First-principles data

formula; symmetry; case; functional; remark; result
GaHo₃O₆; R3̄; temperature: 300; Boltzmann equation in PET-OMat, on a structure that the potential relaxed and DFT didn't; -; "coherence (tunnelling) conductivity normalised to total κL at room temperature (BTE, MLIP force constants) 7.75 %; fractional four-phonon scattering rate Γ4/Γ_tot of heat-carrying phonons at room temperature from the Boltzmann transport equation (BTE) using an ML interatomic potential 3.3 %; mean free path above which phonons carry half of the heat at room temperature (Boltzmann transport, machine-learned potential) 67.3 nm; lattice contribution to the a-axis thermal conductivity at room temperature (MLFF + BTE) 7.14 W/(m·K); lattice thermal conductivity along the b axis at room temperature from the Boltzmann transport equation with a machine-learning potential 7.14 W/(m·K); phonon thermal conductivity along the c axis at room temperature from the BTE with an ML potential 6.29 W/(m·K)"
Y3MgAl; Cmcm; -; r2SCAN meta-GGA; -; "hyperbolic window width ΔE 0.00 eV; C*ab 1; color coordinate L* 77.8; a* (+ red, − green) 0.00; b* (yellowness/blueness) 1; smallest eigenvalue of the plasma frequency tensor 1.15 eV"
NbTc₂Ti; Fm3̄m; -; r2SCAN meta-GGA; -; E_f -0.52 eV per atom
Y3SnSe2; P-3m1; -; r2SCAN meta-GGA; -; "mass density 5.73 g/cm3; ΔE vs. competing phases 57 meV atom⁻¹; E_coh 5.07 eV per atom; electronic DOS g(EF) 0.34 per eV per atom"
Cs₂SnBr₆ (cesium hexabromostannate); Fm3̄m; -; Boltzmann equation in r2SCAN; -; mean relative phonon linewidth at room temperature (BTE, r2SCAN) 8.57 %
BaC₄O₄ (barium squarate); I4/mcm; -; the Bethe-Salpeter equation for an X-ray absorption spectrum (on r2SCAN's bands); -; X-ray absorption cross section at the first maximum of the carbon K edge from the Bethe–Salpeter equation 5.80 Mb
CoGa2O4; Fd-3m; -; r2SCAN+U; -; "max. atomic moment 2.52 μB; magnetisation μ0M 0.00 T; magnetic energy difference ΔE = E_other − EFM (lowest-energy other order) -9 meV per magnetic atom"
N₃SrW (100); P2₁/c; -; r2SCAN+rVV10; -; surface energy per unit area 0.99 J m⁻²
CaCuSb (112̄4); P6₃/mmc; -; r2SCAN meta-GGA; -; IP 3.87 eV
MnPt₆Zr; P4/mmm; -; r2SCAN meta-GGA; -; "mass density 17.47 g/cm3; ΔE vs. competing phases -5 meV atom⁻¹; E_coh 6.20 eV per atom; electronic DOS g(EF) 0.68 per eV per atom"
CuMnNiO₄; Imma; -; r2SCAN+U, with HSE06's ε∞; -; low-frequency dielectric constant 15.2
AsCaCu (201); Pnma; -; r2SCAN meta-GGA; -; surface energy per unit area 0.81 J m⁻²
C₅Ca₄CoNi₂; C2/m; -; r2SCAN+rVV10; -; "shear modulus G 34 GPa; Young's modulus E 90 GPa"
ZnSb4O9; P2/c; -; HSE06 hybrid DFT; -; "theoretical minimum direct energy gap 3.72 eV; mass density 6.24 g/cm3; ΔE vs. competing phases 103 meV atom⁻¹"
PbSc₂Te₄; P2/m; -; r2SCAN meta-GGA; -; E_f -1.14 eV per atom
RhSiTi; Pnma; -; r2SCAN meta-GGA; -; total magnetic moment per atom 0.00 μ_B/atom
CuDyOSe; P4/nmm; -; HSE06 hybrid DFT; 4f levels left out; "theoretical minimum direct energy gap 2.48 eV; theoretical E_gap with SO coupling 2.41 eV"
Ce2Pt8P; Amm2; -; r2SCAN meta-GGA; the magnetic order is undecided; "max. atomic moment 0.91 μB; magnetisation μ0M 0.11 T; spin polarization ratio at the Fermi energy (absolute value) 45 %; magnetic energy difference ΔE = E_other − EFM (lowest-energy other order) 1 meV per magnetic atom"
BiClO₂Sr (010); Cmcm; -; r2SCAN+rVV10; -; IP 6.12 eV
BaGe2O5; Cmce; -; Boltzmann equation in r2SCAN; -; "coherence fraction κC/(κP + κC) at room temperature from r2SCAN BTE calculations 6.80 %; mean relative phonon linewidth at room temperature (BTE, r2SCAN) 1.73 %"
As₂Pr₃S; Immm; -; r2SCAN meta-GGA; -; E_f -1.99 eV per atom
Hf₂S (dihafnium sulfide); P3̄m1; -; r2SCAN meta-GGA; -; bulk modulus B0 139 GPa
Ba₃Cr₂Se₆; R3̄c; temperature: 300, mass of: Ba, mass: 226.0; Boltzmann equation in r2SCAN, with Ba's mass set to 226; without scattering by spins; "b-axis lattice thermal conductivity at room temperature (BTE, r2SCAN) with the atomic mass of one element changed 0.98 W/(m·K); r²SCAN Boltzmann transport lattice thermal conductivity κ_lat along c at room temperature with an artificial mass for one element 1.40 W/(m·K)"
Ag3In2; P-3m1; -; r2SCAN meta-GGA; -; cell volume per atom 21.6 Å³/atom